Computed values

Calculations on MnPSe3 in R-3 with r2SCAN+rVV10 yield a mean phonon frequency (Mn) of 129 cm-1, a mean phonon frequency (P) of 378 cm-1 and a mean phonon frequency (Se) of 140 cm-1.
With r²SCAN, we obtain for the chromium phosphide CrP in Pnma, #62 a mean phonon frequency of 270 cm-1, a Debye temperature of the mean phonon frequency of 517 K, a widest phonon gap of 0 cm-1, a zero point energy of 50.1 meV/atom and an isochoric specific heat at 298 K of 0.518 J/(g K).
With r²SCAN, we obtain for ThFeAsN in P4/nmm, #129 a mean phonon frequency (Th) of 122 cm-1, a mean phonon frequency (Fe) of 181 cm-1, a mean phonon frequency (As) of 159 cm-1 and a mean phonon frequency (N) of 471 cm-1.
Calculations on the tantalum sulfide Ta2S3 in P6_322, #182 with r²SCAN yield a mean phonon frequency of 254 cm-1, a Debye temperature of the mean phonon frequency of 488 K, a widest phonon gap of 111 cm-1, a zero point energy of 47.3 meV/atom and an isochoric specific heat at 298 K of 0.236 J/(g K).
Calculations on the yttrium carbide Y4C7 in P2_1/c, #14 with r²SCAN yield a mean phonon frequency (Y) of 161 cm-1 and a mean phonon frequency (C) of 617 cm-1.
Calculations on Sc2OSe2 in C2/m, #12 with r²SCAN yield a mean phonon frequency (Sc) of 226 cm-1, a mean phonon frequency (O) of 408 cm-1 and a mean phonon frequency (Se) of 142 cm-1.
Calculations on SrScRuO6 in P312 with r²SCAN yield a mean phonon frequency (Sr) of 115 cm-1, a mean phonon frequency (Sc) of 232 cm-1, a mean phonon frequency (Ru) of 250 cm-1 and a mean phonon frequency (O) of 400 cm-1.
Calculations on CdGeN2 in I-42d, #122 with r²SCAN yield a mean phonon frequency (Cd) of 127 cm-1, a mean phonon frequency (Ge) of 275 cm-1 and a mean phonon frequency (N) of 562 cm-1.
With r²SCAN, we obtain for Ba6SrZr(BO3)6 in R-3, #148 a mean phonon frequency (Ba) of 101 cm-1, a mean phonon frequency (Sr) of 140 cm-1, a mean phonon frequency (Zr) of 232 cm-1, a mean phonon frequency (B) of 882 cm-1 and a mean phonon frequency (O) of 446 cm-1.
Calculations on the barium lanthanum fluoride Ba2LaF6 in Immm, #71 with r²SCAN yield a mean phonon frequency of 184 cm-1, a Debye temperature of the mean phonon frequency of 352 K, a widest phonon gap of 0 cm-1, a zero point energy of 34.2 meV/atom and an isochoric specific heat at 298 K of 0.395 J/(g K).
Calculations on the strontium chromium nitride Sr3CrN3 in P6_3/m, #176 with r²SCAN yield a mean phonon frequency (Sr) of 124 cm-1, a mean phonon frequency (Cr) of 348 cm-1 and a mean phonon frequency (N) of 432 cm-1.
Calculations on defect chalcopyrite MnGa2Se4 with r²SCAN yield a mean phonon frequency (Mn) of 161 cm-1, a mean phonon frequency (Ga) of 175 cm-1 and a mean phonon frequency (Se) of 148 cm-1.